Computed values

optB88-vdW predicts that Cu3Pt (Pm-3m, No. 221) (remark: doubtful) has an average Fermi velocity of 5.580 10⁵ m/s.